DFT results

scalar-relativistic r2SCAN run on isolated Ni⁰–Ga⁰ atom pair, lowest electronic state found, the interaction energy over the bare nuclei's repulsion (remark: not checked against measurements) finished: screening function (0.6 Å apart) = 0.0352, screening function (0.7 Å apart) = 0.0242, screening function (0.8 Å apart) = 0.0165, screening function (0.9 Å apart) = 0.0111, screening function (1 Å apart) = 0.00750, screening function (1.1 Å apart) = 0.00497
r2SCAN+rVV10 run on BPSG with an atomic ratio B:P:Si = 3:2:14 (modeled as Si28B6P4O75), one NH3 molecule, at one cell's bottleneck, in a ring of 9 Si, 1 P and 10 O atoms, centred 2.12 Å from the nearest atom of the undisturbed glass, closest contact H to O 1.93 Å (remark: not checked against measurements; the glass is a bond-switching model; a lower path may be missing) finished: barrier to permeation (highest point of the easiest path through the glass, relative to the free gas) = 0.56 eV, barrier to diffusion (highest point of the easiest path through the glass, relative to the lowest site) = 1.52 eV, zero-point correction to the barrier to permeation = 0.12 eV
transition-state theory with Eckart tunneling on r2SCAN-D4//ωB97X-D3(BJ) run on gas-phase reaction Si(CH3)2(N(CH3)2)2 + SiH3NHSiH3 → Si(CH3)2(N(CH3)2)(N(SiH3)2) + HN(CH3)2, second reactant: a molecular model of an imide bridge; surface modeled: silicon nitride (remark: not checked against measurements) finished: log10 of the rate constant in cm³ molecule⁻¹ s⁻¹ (100 °C, high-pressure limit) = -32.4, log10 of the rate constant in cm³ molecule⁻¹ s⁻¹ (200 °C, high-pressure limit) = -29.1, log10 of the rate constant in cm³ molecule⁻¹ s⁻¹ (300 °C, high-pressure limit) = -27.0, log10 of the rate constant in cm³ molecule⁻¹ s⁻¹ (400 °C, high-pressure limit) = -25.4
r2SCAN run on In-Ga-Zn oxide (amorphous, 2:1:1 metal atomic ratio), Zn atom (bonded to 4 O; 3.66 Å from the defect) at an O vacancy (charge +2; the missing O was bonded to 1 In, 1 Ga and 2 Zn; nearest metals Zn at 1.9 Å, Ga at 2.0 Å, In at 2.0 Å, Zn at 2.7 Å and Zn at 3.7 Å) (remark: not checked against measurements; a learned potential made the glass; includes a lasting rearrangement of the glass; without the cell's charged background, about 0.2 eV higher per unit of positive charge; with the core hole its sign may differ) finished: initial-state Zn 1s binding-energy shift (relative to its element's mean in the defect-free film) = -0.12 eV, initial-state Zn 1s binding-energy shift (relative to the same atom without the defect) = 0.53 eV
HISS run on a regular Si-Si bond with added Cl near the interface of SiO2 on Si(001) (model 2), 1.9 Å into the Si from interface 1 (remark: one site in one model; shallow levels aren't counted; the passivant doesn't stay bonded at the defect; the defect moves or rebonds away from this site; includes a wider rearrangement of the stack) finished: stable charge with the Fermi level at the VBM of Si = 1 e, stable charge with the Fermi level at the CBM of Si = -1 e
HISS run on O interstitial in an amorphous In-Ga mixed oxide (In:Ga = 1:1 by moles of metal), at a site where it rests at charge 0 as a peroxide ion, with O bonded to Ga at 1.90 Å, In at 2.18 Å, In at 2.53 Å, and O bonded to In at 2.13 Å, In at 2.43 Å, Fermi level at the conduction band minimum, against ½O2 (remark: a learned potential made the glass; not checked against measurements, and a related check on crystals missed; a single hole may be bound too weakly; one site in one model) finished: formation energy (charge -1) = -0.11 eV
r2SCAN+rVV10 run on ScF3(100) at its sixfold site, top Sc atom (originally bonded to 6 F) carrying 1 acac (the surface has 1 F fewer), 1.62 nm² cell finished: Bader charge of the Sc atom = 2.26 e, total Bader charge of the ligands = -0.61 e, outward displacement of the Sc atom = -0.16 Å, length of the Sc atom's shortest bond to the surface = 2.00 Å, number of the Sc atom's remaining bonds to the surface = 5
detailed balance with unit sticking on optB88-vdW//rev-vdW-DF2 run on MoH2Cp2 adsorbed on Si-terminated hexagonal MoSi2(10-11) (remark: the same calculation in rev-vdW-DF2 missed its lab check on binding energies) finished: log10 of the desorption rate constant in s⁻¹ (200 °C) = 3.4, log10 of the desorption rate constant in s⁻¹ (300 °C) = 5.8, log10 of the desorption rate constant in s⁻¹ (400 °C) = 7.4